Calculated properties

Compound	System	Method	Remark	Log10 of the desorption rate constant in s⁻¹ (200 °C)	Log10 of the desorption rate constant in s⁻¹ (300 °C)	Log10 of the desorption rate constant in s⁻¹ (400 °C)
Al(Me-amd)Cl2 adsorbed on Al/Sc-terminated Al3Sc(111)	Me-amd: N,N'-dimethylacetamidinate	detailed balance with unit sticking on r²SCAN+rVV10//rev-vdW-DF2	the same calculation in rev-vdW-DF2 missed its lab check on binding energies; a pose with a barely broken bond is lower; some starts fell apart, so it may be short-lived	4.2	6.8	8.5
BH3 adsorbed on Ru(0001)	-	detailed balance with unit sticking on r²SCAN+rVV10//rev-vdW-DF2	the same calculation in rev-vdW-DF2 missed its lab check on binding energies	-18.6	-12.4	-8.1
CH3I* on mixed Ru/Si-terminated RuSi(110) (CsCl structure)	-	detailed balance with unit sticking on optB88-vdW//rev-vdW-DF2	the same calculation in rev-vdW-DF2 missed its lab check on binding energies	7.1	8.5	9.4
NO/TiSi2(021) adsorption system (C49 phase, Si outermost layer, axes ordered a < c < b)	-	detailed balance with unit sticking on r²SCAN+rVV10//rev-vdW-DF2	the same calculation in rev-vdW-DF2 missed its lab check on binding energies; the surface itself rearranges	-11.1	-6.2	-2.8
CH2CHCHCHCCH adsorbed on Al-terminated θ-CuAl2(001)	-	detailed balance with unit sticking on r²SCAN+rVV10//rev-vdW-DF2	the same calculation in rev-vdW-DF2 missed its lab check on binding energies	-17.8	-11.1	-6.5
CH3CH(CH3)OH adsorbed on Mo(110)	-	detailed balance with unit sticking on r²SCAN+rVV10//rev-vdW-DF2	the same calculation in rev-vdW-DF2 missed its lab check on binding energies	4.8	6.8	8.2
SiH3OC(CH3)(CHC(CH3)(O)) adsorbed on the silicon-terminated (011) surface of PtSi (indexed with b < a < c)	-	detailed balance with unit sticking on optB88-vdW//rev-vdW-DF2	the same calculation in rev-vdW-DF2 missed its lab check on binding energies; a lower, chelated state may have been missed	-8.5	-3.8	-0.4
CH3CHCHC(CH3)O adsorbed on Al-terminated RuAl(100)	-	detailed balance with unit sticking on optB88-vdW//rev-vdW-DF2	the same calculation in rev-vdW-DF2 missed its lab check on binding energies	-10.7	-5.5	-1.9
CH3CHO adsorbed on Al/Co-terminated CoAl(110)	-	detailed balance with unit sticking on optB88-vdW//rev-vdW-DF2	the same calculation in rev-vdW-DF2 missed its lab check on binding energies	3.0	5.6	7.4
SiBr3I adsorbed on Si-terminated t-MoSi2(112)	-	detailed balance with unit sticking on rev-vdW-DF2	this method missed its lab check on binding energies; an adsorbate has partly split	5.7	7.4	8.6
SiF4 on Ir(111)	-	detailed balance with unit sticking on optB88-vdW//rev-vdW-DF2	the same calculation in rev-vdW-DF2 missed its lab check on binding energies	12.1	12.5	12.7
O2 on Ni(111)	-	detailed balance with unit sticking on rev-vdW-DF2	this method missed its lab check on binding energies	-0.8	2.2	4.2
NH3 adsorbed on Si-terminated MnP-type RhSi(011) (axes b < a < c)	-	detailed balance with unit sticking on optB88-vdW//rev-vdW-DF2	the same calculation in rev-vdW-DF2 missed its lab check on binding energies	4.4	6.3	7.6
RhCl3 on Rh(211)	-	detailed balance with unit sticking on optB88-vdW//rev-vdW-DF2	the same calculation in rev-vdW-DF2 missed its lab check on binding energies; some starts fell apart, so it may be short-lived	-46.1	-34.9	-27.1
Al(C2H5)3 adsorbed on Al-terminated Al3Ta(110)	-	detailed balance with unit sticking on rev-vdW-DF2	this method missed its lab check on binding energies; some starts fell apart, so it may be short-lived	4.6	7.0	8.8
H2O on the Co/Si-terminated (100) surface of CoSi	-	detailed balance with unit sticking on r²SCAN+rVV10//rev-vdW-DF2	the same calculation in rev-vdW-DF2 missed its lab check on binding energies; the slab's lower magnetic state isn't used	7.2	8.6	9.5
C2H4 adsorbed on N-terminated ε-TaN(10-11)	-	detailed balance with unit sticking on rev-vdW-DF2	this method missed its lab check on binding energies	-4.9	-1.1	1.5
adsorbed AlH2Br on the Al-terminated γ-TiAl(110) surface	-	detailed balance with unit sticking on r²SCAN+rVV10//rev-vdW-DF2	the same calculation in rev-vdW-DF2 missed its lab check on binding energies; a bond is so stretched that an adsorbate may be little more than its pieces; the slab's lower magnetic state isn't used	-7.7	-3.4	-0.4
H2O on Cu(111)	-	detailed balance with unit sticking on r²SCAN+rVV10//rev-vdW-DF2	the same calculation in rev-vdW-DF2 missed its lab check on binding energies	10.2	10.8	11.3
CH3NHCHCH2 on Co(0001)	-	detailed balance with unit sticking on r²SCAN+rVV10//rev-vdW-DF2	the same calculation in rev-vdW-DF2 missed its lab check on binding energies	1.3	4.3	6.4
AlH2(CH3CH(CH3)O) adsorbed at the Al-terminated (110) face of Al3Ti	-	detailed balance with unit sticking on r²SCAN+rVV10//rev-vdW-DF2	the same calculation in rev-vdW-DF2 missed its lab check on binding energies	-9.2	-4.4	-1.1
RhF3 on the Al/Rh-terminated (110) surface of RhAl	-	detailed balance with unit sticking on r²SCAN+rVV10//rev-vdW-DF2	the same calculation in rev-vdW-DF2 missed its lab check on binding energies; some starts fell apart, so it may be short-lived	-35.6	-26.2	-19.7
HI on a ScSi(010) surface terminated by both Sc and Si atoms (indexed with c < a < b)	-	detailed balance with unit sticking on optB88-vdW//rev-vdW-DF2	the same calculation in rev-vdW-DF2 missed its lab check on binding energies	7.4	8.6	9.5
CH3CH2CH2CH3(ads) on CoSi2(111) with Si termination	-	detailed balance with unit sticking on rev-vdW-DF2	this method missed its lab check on binding energies	12.2	12.7	13.0
MoOI4(ads) on Mo3Si(110) with Si termination	-	detailed balance with unit sticking on rev-vdW-DF2	this method missed its lab check on binding energies	-26.0	-18.3	-12.8
SiHI3 adsorbed on Si-terminated TiSi(210) (axes b < c < a)	-	detailed balance with unit sticking on optB88-vdW//rev-vdW-DF2	the same calculation in rev-vdW-DF2 missed its lab check on binding energies; an adsorbate has partly split; some starts fell apart, so it may be short-lived	-5.8	-1.9	0.8
Al(CH3CH(CH2)CH3)2Cl(ads) on aluminum/iridium-terminated IrAl(110)	-	detailed balance with unit sticking on rev-vdW-DF2	this method missed its lab check on binding energies; an adsorbate has partly split	-5.2	-1.0	2.0
N2 on W(110)	-	detailed balance with unit sticking on r²SCAN+rVV10//rev-vdW-DF2	the same calculation in rev-vdW-DF2 missed its lab check on binding energies	-5.1	-1.4	1.2
NbI4(ads) on NbSi2(10-12) with Si termination	-	detailed balance with unit sticking on optB88-vdW//rev-vdW-DF2	the same calculation in rev-vdW-DF2 missed its lab check on binding energies; the surface itself rearranges	-22.3	-15.2	-10.3